Task: estimate the r²SCAN result for Ta2Nb5Ga [I4/mmm].
Answer: bandgap calculated with spin–orbit coupling (SOC) 0.00 eV

Q: What does HSE06 give for PtCOCl2 [P42/m]?
A: The theoretical energy band gap is 2.82 eV.

Task: estimate the r2SCAN+U result for Sr3CrTa2O9 [#164].
Answer: heat of formation -3.21 eV/atom

Q: What does r2SCAN+rVV10 give for Rb2Te3 [#71]?
A: The m*_DOS (electrons) is 0.75 m_e, the conduction-band effective DOS at 300 K is 1.6e+19 cm^-3, the E_CB2 − E_CB1 is 0.78 eV, the effective hole mass is 1.3 m_e, the valence band DOS mass is 3.2 m_e and the valence-band effective DOS at 300 K is 1.4e+20 cm^-3.

Q: What does r2SCAN+rVV10 give for C18H30Cl2O2P2PtS2 [#2]?
A: The EFG Vzz (S) is 17.2 ×10²¹ V/m², the η of the EFG at S is 0.54, the S quadrupolar coupling magnitude is 28.9 MHz, the highest-frequency S NQR line is 15.1 MHz, the EFG Vzz (Cl) is 21.2 ×10²¹ V/m² and the η of the EFG at Cl is 0.10.

Task: estimate the r²SCAN result for BaInGe2 [#62].
Answer: average Bader volume per Ba atom 28.5 Å^3, average Bader volume per In atom 28.2 Å^3 and average Bader volume per Ge atom 28.0 Å^3

Task: estimate the r²SCAN result for MgZn4O5 [P3m1].
Answer: energy spacing of the two uppermost valence bands 0.00 eV

Task: estimate the r2SCAN+rVV10 result for monoclinic GeAs [#12].
Answer: shear modulus 24.9 GPa, Young's modulus of elasticity 60.0 GPa, ν 0.21, calculated density 5.19 g/cm³, bulk modulus B 23.1 GPa and universal elastic anisotropy (AU) 4.1
In experiments on it, the density is 5.37 g/cm³ (SiAs type, directly measured density).